- BiTaO4 in Pnna: G0W0 from r2SCAN (with r2SCAN's spin-orbit coupling added) theoretical minimum direct gap minus fundamental gap from G0W0 with spin-orbit coupling 0.00 eV